Relaxed structures from a DFT study of these cases:
- an N dangling bond (backed by two Si) with added F near the interface of Si3N4 on the polar faces of GaN
- an N dangling bond (backed by two Si) near the interface of Si3N4 on the polar faces of GaN

They can include metastable forms and reference structures, such as a clean host or a free molecule. Learned potentials proposed many of the starting structures, and made any amorphous part.

A periodic cell (Ga75H20N146Si50, charge -1), relaxed in r2SCAN:
291
Lattice="11.4786 0 0 -0.4415 11.4701 0 -0.2932 -0.2245 23.9293" pbc="T T T"
H 7.244 10.409 0.038
N 10.147 1.257 0.515
N 0.023 6.63 0.538
N 9.174 4.401 0.69
N 3.826 2.721 0.839
N 0.757 3.567 0.833
N 6.12 4.99 0.762
N 2.155 8.866 0.834
N 10.522 9.648 0.783
N 4.294 11.1 0.79
N 1.674 0.444 0.862
N 6.972 1.989 0.864
N 3.048 5.785 0.872
N 8.294 7.363 0.924
N 5.254 8.089 0.893
N 7.403 10.422 1.035
Ga 8.733 2.492 1.248
Ga 10.12 7.848 1.332
Ga 9.216 10.998 1.312
Ga 0.384 1.688 1.374
Ga 5.672 3.19 1.421
Ga 10.941 4.872 1.409
Ga 7.841 5.569 1.445
Ga 4.747 6.273 1.405
Ga 1.77 7.037 1.357
Ga 0.824 10.192 1.383
Ga 6.517 0.289 1.456
Ga 3.365 0.908 1.454
Ga 2.568 4.09 1.454
Ga 6.993 8.63 1.543
Ga 3.908 9.348 1.491
N 8.788 2.512 3.29
N 10.96 4.837 3.337
N 10.1 7.853 3.306
N 9.213 10.942 3.311
N 6.521 0.202 3.419
N 3.466 0.956 3.411
N 0.351 1.749 3.357
N 5.637 3.276 3.386
N 2.56 4.01 3.406
N 7.867 5.556 3.376
N 4.808 6.327 3.382
N 1.684 7.096 3.35
N 3.9 9.371 3.415
N 0.806 10.128 3.364
N 6.994 8.621 3.459
Ga 1.674 0.456 3.986
Ga 10.082 1.243 3.993
Ga 7.003 2.007 3.951
Ga 3.888 2.743 4.03
Ga 0.795 3.518 3.998
Ga 9.202 4.273 3.978
Ga 6.095 5.042 4.018
Ga 3.018 5.813 3.973
Ga -0.061 6.607 4.008
Ga 8.343 7.343 4.004
Ga 2.112 8.867 4.017
Ga 10.52 9.652 3.972
Ga 7.449 10.434 4.003
Ga 5.224 8.092 4.051
Ga 4.335 11.164 4.058
N 7 1.994 5.935
N 9.21 4.282 5.937
N 3.017 5.81 5.945
N 10.524 9.65 5.938
N 1.682 0.46 5.965
N 10.088 1.228 5.965
N 3.894 2.748 5.984
N 0.804 3.517 5.958
N 6.11 5.04 5.964
N -0.072 6.587 5.961
N 8.338 7.35 5.953
N 5.221 8.101 5.991
N 2.125 8.879 5.971
N 7.448 10.418 5.963
N 4.335 11.164 6.005
Ga 6.554 0.214 6.595
Ga 3.439 0.969 6.622
Ga 0.374 1.736 6.621
Ga 8.756 2.498 6.582
Ga 5.668 3.249 6.588
Ga 2.571 4.03 6.599
Ga 10.974 4.794 6.589
Ga 7.88 5.56 6.56
Ga 4.778 6.306 6.596
Ga 1.707 7.089 6.589
Ga 10.098 7.881 6.596
Ga 7 8.629 6.572
Ga 3.889 9.375 6.61
Ga 0.803 10.154 6.618
Ga 9.211 10.915 6.608
N 8.756 2.5 8.539
N 5.664 3.24 8.544
N 10.99 4.793 8.544
N 7.877 5.569 8.501
N 4.786 6.292 8.546
N 1.715 7.091 8.534
N 10.107 7.906 8.55
N 6.995 8.629 8.52
N 6.545 0.197 8.561
N 3.443 0.969 8.58
N 0.387 1.731 8.599
N 2.575 4.022 8.56
N 3.89 9.359 8.552
N 0.814 10.15 8.593
N 9.212 10.91 8.572
Ga 9.202 4.303 9.126
Ga -0.056 6.603 9.137
Ga 8.333 7.356 9.12
Ga 5.232 8.085 9.139
Ga 10.084 1.23 9.193
Ga 6.99 1.981 9.186
Ga 3.895 2.753 9.216
Ga 0.831 3.516 9.241
Ga 6.126 5.02 9.155
Ga 3.011 5.803 9.198
Ga 2.132 8.861 9.221
Ga 7.441 10.399 9.186
Ga 4.316 11.143 9.176
Ga 1.704 0.444 9.283
Ga 10.544 9.681 9.284
N 8.346 7.376 11.035
N 10.063 1.242 11.134
N 9.199 4.341 11.051
N 6.143 4.985 11.108
N 3.007 5.802 11.144
N -0.058 6.635 11.057
N 5.247 8.047 11.076
N 4.278 11.094 11.113
N 6.993 1.961 11.155
N 3.896 2.757 11.171
N 0.829 3.527 11.24
N 2.148 8.832 11.179
N 7.43 10.394 11.156
N 1.716 0.426 11.264
N 10.555 9.742 11.318
Ga 6.477 0.155 11.716
Ga 8.774 2.564 11.695
Ga 10.962 4.867 11.652
Ga 7.872 5.623 11.718
Ga 4.799 6.252 11.706
Ga 10.094 7.896 11.733
Ga 7.001 8.586 11.704
Ga 5.668 3.216 11.775
Ga 1.677 7.051 11.817
Ga 3.934 9.282 11.753
Ga 3.488 0.963 11.866
Ga 0.351 1.71 11.852
Ga 2.606 4.052 11.926
Ga 9.128 10.999 11.87
Ga 0.932 10.102 12.014
H 3.745 1.108 13.441
H 0.208 1.516 13.388
N 6.112 -0.008 13.548
N 8.949 2.945 13.547
N 10.799 5.194 13.583
N 8.088 5.771 13.634
N 5.02 6.099 13.6
N 10.003 7.813 13.629
N 6.991 8.277 13.591
N 1.408 7.118 13.738
N 4.066 8.676 13.742
N 2.961 4.272 13.797
N 9.035 -0.018 13.93
N 5.588 3.127 13.863
H -0.009 4.528 14.002
N 1.574 9.804 13.956
H 6.561 3.376 14.08
Si 9.156 4.566 14.082
H 4.267 9.612 14.129
Si 8.407 7.416 14.154
Si 5.503 7.606 14.198
Si -0.211 6.829 14.267
Si 4.566 4.643 14.356
H 0.463 2.649 14.45
Si 2.391 8.325 14.484
H 9.335 10.957 14.481
Si 5.614 1.32 14.586
Si 6.969 11.161 14.62
Si 8.848 1.704 14.707
N 0.563 3.394 15.144
N 7.271 1.363 15.278
Si 2.186 3.898 15.268
Si 0.902 10.585 15.252
N 1.531 0.793 15.496
N 9.213 4.316 15.747
N 10.678 10.629 15.673
N 3.38 2.727 15.84
N 4.668 0.446 15.902
N 10.113 1.825 15.894
N 5.702 7.641 15.906
N 8.477 7.852 15.859
N 6.598 10.162 15.928
N -0.378 6.777 16.012
N 4.721 4.822 16.083
Si 10.626 3.447 16.171
N 2.813 8.027 16.168
Si -0.093 0.789 16.282
Si 3.029 1.165 16.274
H 9.058 5.104 16.362
N 1.964 5.244 16.398
Si 7.047 8.578 16.456
Si 9.816 7.573 16.901
Si 4.383 7.916 16.905
N 1.297 10.012 16.889
Si 5.283 10.854 16.931
Si 4.554 3.327 16.977
H 6.442 2.046 17.073
Si 3.461 5.381 17.205
Si 0.509 5.739 17.157
Si -0.356 10.185 17.301
N 4.252 9.566 17.526
N 11.086 4.197 17.607
Si 2.516 9.155 17.607
N 5.706 2.345 17.718
H 6.832 6.007 17.795
N 2.602 1.343 17.918
N 10.322 8.895 17.941
N -0.126 0.307 17.993
N 9.407 6.416 18.082
N 4.076 6.685 18.102
N 6.857 0.104 18.181
N 3.514 3.987 18.191
N 7.085 8.755 18.163
H 2.06 0.603 18.338
H 8.736 2.126 18.641
N 0.609 6.733 18.59
Si 7.93 5.964 18.774
Si 2.696 2.717 18.935
Si 7.378 10.347 18.904
Si 10.066 3.868 19.046
N 9.65 2.19 19.08
Si 5.916 1.259 19.167
N 8.362 4.405 19.328
N 2.109 8.836 19.335
Si 10.375 0.678 19.419
Si 10.567 6.498 19.379
N 8.997 10.659 19.459
Si 10.109 9.282 19.65
Si 6.516 8.11 19.739
Si 4.288 6.265 19.833
Si 1.609 7.255 19.943
N 4.995 -0.09 19.965
N 1.332 3.028 19.957
N 3.845 2.268 20.104
N 10.937 4.957 20.068
N 5.429 4.884 20.166
N 7.497 6.817 20.222
N 2.574 5.851 20.272
N 9.883 7.754 20.323
N 4.904 7.905 20.28
N 6.666 9.731 20.346
N 6.414 2.465 20.364
Si 7.125 4.026 20.438
N 2.156 0.308 20.492
Si 1.135 4.639 20.614
N -0.027 9.876 20.602
Si 1.72 10.055 20.586
Si 3.787 0.713 20.802
Si 4.91 3.346 20.758
Si 4.805 9.716 20.832
Si 1.136 1.589 21.034
N 11.013 0.952 21.084
H -0.389 10.709 21.095
Si 8.674 7.315 21.479
H 0.159 8.211 21.52
N 0.699 7.346 21.556
N 3.135 9.867 21.68
Si 7.307 10.079 21.969
N 8.57 0.051 22.209
N 7.36 4.297 22.175
N 0.773 4.804 22.322
N 4.512 3.624 22.411
N 9.554 5.976 22.351
N 8.114 8.609 22.368
N 5.524 10.103 22.429
N 4.073 0.927 22.479
Si 9.749 1.16 22.503
N 1.673 2.283 22.531
N 10.113 2.987 22.531
H 5.481 6.11 22.558
Si -0.169 6.21 22.642
Si 8.972 4.351 22.836
Si 5.783 4.715 22.938
Si 3.42 2.394 23.044
Si 0.358 3.319 23.033
Si 4.063 10.816 22.965
H 1.923 8.645 23.741
H 10.153 9.421 23.691
H 7.943 7.345 23.84
H 5.006 7.934 23.803

A periodic cell (Ga75H20N146Si50, charge +1), relaxed in r2SCAN:
291
Lattice="11.4786 0 0 -0.4415 11.4701 0 -0.2932 -0.2245 23.9293" pbc="T T T"
H 7.249 10.367 0.026
N 10.148 1.246 0.484
N 0.025 6.629 0.537
N 9.177 4.399 0.686
N 3.833 2.717 0.838
N 0.757 3.565 0.834
N 6.124 4.984 0.76
N 2.16 8.862 0.827
N 10.528 9.643 0.778
N 4.296 11.093 0.785
N 1.678 0.443 0.877
N 6.985 1.977 0.866
N 3.048 5.779 0.883
N 8.297 7.354 0.925
N 5.257 8.083 0.887
N 7.41 10.411 1.02
Ga 8.753 2.499 1.259
Ga 10.123 7.845 1.344
Ga 9.223 10.986 1.321
Ga 0.381 1.692 1.379
Ga 5.672 3.191 1.426
Ga 10.943 4.874 1.419
Ga 4.756 6.271 1.413
Ga 1.766 7.04 1.368
Ga 0.828 10.177 1.389
Ga 6.521 0.266 1.461
Ga 3.378 0.908 1.466
Ga 2.567 4.077 1.466
Ga 7.843 5.562 1.458
Ga 3.911 9.339 1.495
Ga 6.995 8.619 1.551
N 0.353 1.745 3.348
N 8.79 2.508 3.277
N 10.962 4.835 3.337
N 1.688 7.092 3.346
N 10.103 7.851 3.306
N 9.216 10.939 3.303
N 6.526 0.201 3.409
N 3.468 0.952 3.409
N 5.645 3.267 3.377
N 2.564 4.008 3.405
N 7.869 5.552 3.378
N 4.807 6.32 3.378
N 3.904 9.367 3.411
N 0.81 10.128 3.358
N 6.996 8.616 3.457
Ga 1.676 0.453 3.997
Ga 10.084 1.237 3.998
Ga 7.008 2.001 3.966
Ga 3.893 2.739 4.036
Ga 0.796 3.515 4.004
Ga 9.204 4.271 3.985
Ga 6.099 5.037 4.024
Ga 3.019 5.811 3.987
Ga -0.06 6.605 4.015
Ga 8.346 7.339 4.013
Ga 2.118 8.865 4.022
Ga 10.524 9.649 3.977
Ga 7.453 10.428 4.009
Ga 5.226 8.088 4.056
Ga 4.338 11.159 4.062
N 7.003 1.99 5.934
N 9.212 4.278 5.935
N 3.019 5.807 5.948
N 10.527 9.649 5.936
N 1.685 0.459 5.964
N 10.09 1.226 5.959
N 3.897 2.745 5.982
N 0.807 3.513 5.957
N 6.111 5.036 5.963
N -0.069 6.585 5.96
N 8.341 7.347 5.954
N 5.223 8.097 5.989
N 2.126 8.877 5.968
N 7.451 10.416 5.959
N 4.338 11.162 6.002
Ga 6.557 0.21 6.601
Ga 3.443 0.967 6.626
Ga 0.377 1.734 6.627
Ga 8.76 2.495 6.588
Ga 5.67 3.247 6.595
Ga 2.573 4.027 6.605
Ga 10.976 4.792 6.593
Ga 7.882 5.557 6.564
Ga 4.781 6.303 6.602
Ga 1.708 7.087 6.595
Ga 10.1 7.88 6.6
Ga 7.002 8.626 6.576
Ga 3.891 9.372 6.613
Ga 0.806 10.152 6.624
Ga 9.213 10.913 6.61
N 8.758 2.498 8.54
N 5.665 3.239 8.546
N 10.992 4.792 8.544
N 7.879 5.567 8.501
N 4.787 6.29 8.548
N 1.717 7.089 8.536
N 10.109 7.905 8.55
N 6.996 8.627 8.519
N 6.547 0.195 8.561
N 3.445 0.969 8.581
N 0.389 1.729 8.6
N 2.576 4.021 8.562
N 3.892 9.358 8.552
N 0.817 10.151 8.595
N 9.215 10.911 8.57
Ga 9.204 4.302 9.128
Ga -0.055 6.603 9.138
Ga 8.334 7.356 9.12
Ga 5.235 8.084 9.14
Ga 10.086 1.229 9.195
Ga 6.993 1.979 9.187
Ga 3.897 2.752 9.216
Ga 0.832 3.515 9.242
Ga 6.129 5.02 9.155
Ga 3.013 5.802 9.199
Ga 2.134 8.86 9.221
Ga 7.444 10.398 9.184
Ga 4.318 11.142 9.174
Ga 1.706 0.445 9.286
Ga 10.545 9.68 9.281
N 8.347 7.377 11.037
N 10.067 1.244 11.137
N 9.199 4.34 11.053
N 6.144 4.986 11.109
N 3.008 5.801 11.149
N -0.058 6.635 11.059
N 5.249 8.047 11.078
N 4.279 11.093 11.112
N 6.995 1.959 11.157
N 3.898 2.757 11.177
N 0.83 3.528 11.243
N 2.148 8.832 11.18
N 7.433 10.393 11.153
N 1.721 0.43 11.274
N 10.557 9.742 11.317
Ga 6.481 0.152 11.708
Ga 8.776 2.564 11.696
Ga 10.961 4.868 11.65
Ga 7.874 5.623 11.713
Ga 4.802 6.252 11.701
Ga 10.094 7.898 11.73
Ga 7.002 8.588 11.701
Ga 3.934 9.282 11.745
Ga 5.674 3.218 11.767
Ga 1.676 7.051 11.811
Ga 3.496 0.962 11.862
Ga 0.351 1.712 11.856
Ga 2.606 4.051 11.914
Ga 9.13 10.999 11.862
Ga 0.929 10.103 12.003
H 3.8 1.126 13.449
H 0.207 1.529 13.395
N 6.109 -0.024 13.541
N 8.943 2.947 13.551
N 10.793 5.196 13.585
N 8.081 5.774 13.634
N 5.015 6.098 13.603
N 10.001 7.815 13.631
N 6.987 8.281 13.595
N 1.41 7.11 13.742
N 4.062 8.673 13.745
N 2.965 4.27 13.808
N 9.031 -0.015 13.93
N 5.587 3.129 13.867
H -0.016 4.53 13.999
N 1.568 9.799 13.958
H 6.563 3.371 14.082
Si 9.149 4.568 14.081
Si 8.404 7.417 14.15
H 4.266 9.613 14.121
Si 5.5 7.61 14.195
Si -0.216 6.828 14.264
H 0.454 2.661 14.449
Si 4.582 4.641 14.36
Si 2.39 8.326 14.477
H 9.33 10.957 14.476
Si 5.602 1.313 14.554
Si 6.966 11.159 14.612
Si 8.837 1.704 14.705
N 0.554 3.399 15.154
Si 0.894 10.583 15.249
N 7.256 1.36 15.272
Si 2.17 3.91 15.278
N 1.523 0.792 15.495
N 10.671 10.631 15.677
N 3.359 2.739 15.849
N 9.205 4.324 15.75
N 4.659 0.455 15.896
N 10.099 1.829 15.904
N 5.699 7.639 15.908
N 8.475 7.851 15.86
N 6.593 10.163 15.926
N -0.38 6.782 16.016
N 4.726 4.822 16.091
Si 10.613 3.452 16.173
N 2.812 8.028 16.172
Si -0.103 0.793 16.275
Si 3.02 1.164 16.265
H 9.051 5.119 16.356
N 1.963 5.253 16.409
Si 7.044 8.579 16.445
Si 9.812 7.577 16.898
Si 4.384 7.917 16.904
N 1.292 10.016 16.892
Si 5.279 10.861 16.912
Si 4.549 3.331 16.976
H 6.433 2.045 17.065
Si 3.464 5.387 17.207
Si 0.5 5.745 17.157
Si -0.36 10.19 17.299
N 4.245 9.574 17.52
N 11.079 4.203 17.612
Si 2.51 9.158 17.603
N 5.691 2.331 17.712
H 6.823 6.017 17.808
N 2.596 1.343 17.916
N 10.317 8.901 17.945
N -0.131 0.31 17.998
N 9.406 6.43 18.095
N 4.076 6.69 18.107
N 6.851 0.105 18.174
N 3.51 3.989 18.195
N 7.085 8.757 18.157
H 2.017 0.615 18.309
H 8.751 2.129 18.624
N 0.607 6.739 18.596
Si 7.93 5.968 18.775
Si 2.685 2.715 18.931
Si 7.374 10.35 18.888
Si 10.067 3.873 19.048
N 9.647 2.196 19.099
Si 5.913 1.253 19.155
N 8.364 4.413 19.335
N 2.112 8.839 19.338
Si 10.372 0.682 19.416
Si 10.57 6.505 19.384
N 8.987 10.665 19.472
Si 10.107 9.293 19.64
Si 6.512 8.118 19.723
Si 4.286 6.267 19.831
Si 1.611 7.257 19.943
N 4.991 -0.092 19.965
N 1.325 3.021 19.966
N 3.839 2.274 20.102
N 10.943 4.965 20.072
N 5.433 4.889 20.164
N 7.497 6.833 20.231
N 6.407 2.467 20.349
N 2.573 5.852 20.275
N 9.879 7.767 20.331
N 4.904 7.911 20.28
N 6.657 9.739 20.333
Si 7.128 4.026 20.438
N 2.155 0.306 20.499
Si 1.14 4.641 20.616
N -0.031 9.878 20.603
Si 1.717 10.053 20.583
Si 3.785 0.722 20.798
Si 4.901 3.356 20.753
Si 4.793 9.716 20.814
Si 1.136 1.586 21.044
N 11.005 0.945 21.105
H -0.396 10.699 21.111
Si 8.675 7.313 21.475
H 0.161 8.221 21.525
N 0.691 7.349 21.552
N 3.138 9.863 21.683
Si 7.281 10.09 21.944
N 8.558 0.079 22.161
N 7.361 4.289 22.173
N 0.775 4.808 22.324
N 4.514 3.625 22.408
N 9.549 5.987 22.352
N 8.117 8.642 22.352
N 5.528 10.123 22.415
N 4.082 0.929 22.475
Si 9.772 1.192 22.507
N 1.674 2.279 22.539
N 10.115 2.999 22.523
H 5.489 6.11 22.555
Si -0.168 6.216 22.65
Si 8.97 4.358 22.84
Si 5.784 4.715 22.941
Si 3.425 2.396 23.047
Si 0.364 3.325 23.039
Si 4.05 10.818 22.966
H 1.926 8.636 23.734
H 10.175 9.417 23.686
H 7.946 7.304 23.844
H 5.005 7.914 23.797

A periodic cell (Ga75H20N146Si50, charge +1), relaxed in r2SCAN:
291
Lattice="11.4786 0 0 -0.4415 11.4701 0 -0.2932 -0.2245 23.9293" pbc="T T T"
N 10.138 1.265 0.451
N 0.003 6.64 0.52
N 9.156 4.429 0.682
N 10.514 9.65 0.749
N 1.668 0.44 0.833
N 6.958 1.983 0.832
N 3.815 2.722 0.843
N 0.74 3.58 0.833
N 6.103 4.988 0.755
N 3.032 5.782 0.849
N 2.138 8.864 0.834
N 4.277 11.098 0.795
N 8.278 7.365 0.894
N 5.234 8.083 0.891
N 7.404 10.386 0.969
Ga 8.711 2.498 1.242
Ga 10.12 7.849 1.334
Ga 9.216 11.005 1.296
Ga 6.522 0.281 1.439
Ga 0.38 1.688 1.358
Ga 5.663 3.181 1.429
Ga 10.926 4.877 1.422
Ga 4.721 6.263 1.421
Ga 1.761 7.034 1.363
Ga 0.824 10.197 1.403
Ga 3.342 0.919 1.48
Ga 2.558 4.097 1.471
Ga 7.814 5.559 1.474
Ga 3.886 9.339 1.505
Ga 6.966 8.608 1.564
N 0.342 1.748 3.334
N 8.78 2.513 3.266
N 10.947 4.841 3.337
N 1.673 7.095 3.345
N 10.085 7.856 3.288
N 9.201 10.944 3.274
N 6.521 0.192 3.389
N 3.457 0.955 3.415
N 5.631 3.27 3.381
N 2.551 4.01 3.408
N 7.854 5.556 3.382
N 4.795 6.322 3.383
N 3.892 9.368 3.415
N 0.797 10.131 3.364
N 6.987 8.613 3.455
Ga 1.663 0.459 4.001
Ga 10.075 1.245 3.986
Ga 6.997 2 3.953
Ga 3.881 2.744 4.042
Ga 0.785 3.515 4.002
Ga 9.193 4.27 3.986
Ga 6.081 5.036 4.032
Ga 3.004 5.813 3.991
Ga -0.071 6.609 4.013
Ga 8.337 7.339 4.02
Ga 2.103 8.866 4.027
Ga 10.51 9.656 3.972
Ga 7.443 10.431 4.005
Ga 5.211 8.086 4.063
Ga 4.332 11.162 4.059
N 6.995 1.989 5.926
N 9.203 4.279 5.934
N 10.516 9.651 5.929
N 1.676 0.461 5.966
N 10.082 1.226 5.95
N 3.889 2.747 5.986
N 0.797 3.515 5.955
N 6.103 5.038 5.968
N 3.01 5.81 5.95
N -0.079 6.589 5.957
N 8.333 7.349 5.954
N 5.217 8.099 5.992
N 2.119 8.879 5.971
N 7.444 10.416 5.953
N 4.333 11.163 5.999
Ga 6.551 0.212 6.6
Ga 3.436 0.968 6.628
Ga 0.367 1.736 6.627
Ga 8.751 2.495 6.585
Ga 5.664 3.245 6.596
Ga 2.564 4.028 6.607
Ga 10.968 4.794 6.593
Ga 7.874 5.557 6.569
Ga 4.773 6.304 6.607
Ga 1.7 7.089 6.597
Ga 10.092 7.883 6.603
Ga 6.995 8.629 6.58
Ga 3.885 9.375 6.616
Ga 0.796 10.155 6.623
Ga 9.205 10.916 6.61
N 8.754 2.499 8.538
N 5.664 3.238 8.547
N 10.987 4.794 8.545
N 7.876 5.569 8.504
N 1.712 7.09 8.537
N 6.993 8.629 8.522
N 6.544 0.195 8.561
N 3.442 0.967 8.582
N 0.385 1.731 8.6
N 2.573 4.021 8.563
N 4.784 6.291 8.551
N 10.104 7.907 8.551
N 3.889 9.359 8.555
N 0.812 10.152 8.594
N 9.21 10.912 8.569
Ga 9.2 4.303 9.13
Ga -0.059 6.604 9.141
Ga 8.33 7.357 9.126
Ga 5.232 8.085 9.145
Ga 10.082 1.23 9.197
Ga 6.99 1.978 9.19
Ga 3.894 2.752 9.219
Ga 0.83 3.517 9.244
Ga 6.125 5.019 9.16
Ga 3.01 5.802 9.202
Ga 2.13 8.861 9.222
Ga 7.44 10.399 9.189
Ga 4.316 11.143 9.182
Ga 1.704 0.446 9.288
Ga 10.541 9.682 9.284
N 8.346 7.378 11.043
N 10.066 1.244 11.138
N 9.198 4.341 11.056
N 6.144 4.984 11.112
N 3.01 5.802 11.149
N -0.059 6.638 11.061
N 5.25 8.047 11.083
N 4.282 11.093 11.121
N 6.996 1.956 11.159
N 3.899 2.755 11.176
N 0.833 3.529 11.244
N 2.149 8.831 11.179
N 7.433 10.394 11.159
N 1.722 0.431 11.276
N 10.556 9.743 11.319
Ga 10.963 4.868 11.648
Ga 6.482 0.151 11.724
Ga 8.774 2.564 11.698
Ga 7.872 5.624 11.721
Ga 4.801 6.251 11.708
Ga 10.093 7.9 11.735
Ga 7.002 8.59 11.709
Ga 5.673 3.214 11.772
Ga 1.679 7.05 11.812
Ga 3.934 9.281 11.75
Ga 3.497 0.965 11.869
Ga 0.352 1.714 11.855
Ga 2.612 4.052 11.925
Ga 9.13 11 11.866
Ga 0.932 10.102 12.002
H 0.201 1.53 13.394
H 3.808 1.12 13.456
N 6.12 -0.025 13.562
N 8.939 2.949 13.554
N 10.8 5.195 13.584
N 8.089 5.78 13.643
N 5.03 6.098 13.607
N 10.005 7.82 13.639
N 6.993 8.293 13.608
N 1.415 7.111 13.739
N 2.985 4.259 13.801
N 4.068 8.67 13.752
N 9.033 -0.013 13.941
N 5.606 3.122 13.864
H -0.001 4.534 13.993
N 1.584 9.798 13.951
H 6.583 3.361 14.075
Si 9.156 4.57 14.081
H 4.269 9.611 14.127
Si 8.408 7.423 14.156
Si 5.507 7.608 14.197
Si -0.207 6.83 14.255
H 0.474 2.666 14.435
Si 4.594 4.634 14.351
Si 2.394 8.321 14.478
H 9.341 10.964 14.48
Si 5.608 1.311 14.578
Si 6.974 11.162 14.636
Si 8.845 1.707 14.71
N 0.585 3.392 15.151
Si 0.917 10.59 15.236
N 7.268 1.36 15.298
Si 2.212 3.887 15.264
N 1.555 0.797 15.479
N 10.691 10.647 15.659
N 9.226 4.326 15.75
N 4.681 0.427 15.928
N 10.12 1.835 15.895
N 3.411 2.718 15.851
N 5.701 7.649 15.915
N 8.476 7.866 15.875
N -0.361 6.782 16.009
N 6.616 10.182 15.976
N 4.76 4.81 16.09
Si -0.069 0.811 16.25
Si 10.639 3.456 16.16
N 2.808 8.027 16.18
Si 3.047 1.155 16.271
H 9.095 5.132 16.347
N 1.997 5.238 16.402
Si 7.039 8.586 16.459
Si 9.833 7.582 16.884
Si 4.377 7.917 16.902
N 1.304 10.025 16.886
Si 4.593 3.311 16.977
Si 5.286 10.84 16.963
H 6.471 2.007 17.079
Si 0.539 5.745 17.136
Si 3.497 5.367 17.196
Si -0.348 10.207 17.278
N -0.374 4.209 17.602
Si 2.517 9.168 17.601
N 4.253 9.555 17.551
N 5.736 2.307 17.728
H 6.832 5.986 17.728
N 2.594 1.332 17.912
N 10.335 8.913 17.929
N -0.092 0.332 17.977
N 9.409 6.423 18.068
N 4.098 6.68 18.112
N 3.552 3.981 18.2
N 7.05 8.765 18.196
N 6.866 0.043 18.316
H 1.981 0.626 18.292
H 8.761 2.127 18.606
N 0.627 6.745 18.579
Si 7.926 5.93 18.707
Si 2.722 2.704 18.913
Si 7.49 10.32 18.935
Si 10.074 3.878 19.02
N 9.663 2.207 19.067
Si 5.894 1.259 19.198
N 8.362 4.4 19.313
Si 10.587 6.486 19.34
Si 10.418 0.718 19.391
N 2.109 8.864 19.365
N 9.069 10.699 19.447
Si 10.137 9.304 19.626
Si 6.465 8.076 19.712
Si 4.258 6.223 19.821
Si 1.604 7.269 19.943
N 3.944 2.202 20.015
N 1.398 3.037 19.982
N 4.523 11.26 20.003
N 10.938 4.959 20.063
N 5.421 4.878 20.169
N 7.448 6.779 20.166
N 2.565 5.861 20.279
N 9.897 7.76 20.269
N 4.87 7.938 20.309
N 6.428 2.458 20.392
Si 7.132 4.018 20.435
N 2.144 0.315 20.508
N 7.074 9.495 20.519
Si 1.141 4.65 20.613
Si 1.657 10.067 20.608
N -0.064 9.89 20.651
Si 3.782 0.701 20.784
Si 4.919 3.332 20.757
Si 4.522 9.616 20.895
N 11.004 0.99 21.096
Si 1.138 1.609 21.055
H -0.43 10.741 21.111
Si 8.659 7.295 21.307
N 0.687 7.37 21.543
H 0.16 8.242 21.511
N 7.965 8.931 21.771
N 3.004 9.815 21.785
Si 7.09 10.492 21.985
N 8.392 0.387 22.116
N 7.343 4.328 22.167
N 0.753 4.844 22.314
N 9.493 6.086 22.336
N 4.484 3.622 22.394
N 5.423 10.162 22.353
N 4.033 0.941 22.461
Si 9.735 1.296 22.481
N 1.657 2.314 22.544
N 10.104 3.072 22.515
H 5.449 6.114 22.553
Si -0.175 6.256 22.638
Si 8.937 4.399 22.846
Si 5.754 4.719 22.937
Si 0.354 3.367 23.043
Si 3.963 10.852 22.999
Si 3.393 2.41 23.058
H 1.908 8.649 23.742
H 10.275 9.465 23.659
H 7.917 7.134 23.808
H 4.968 7.898 23.801
H 6.925 9.998 23.917
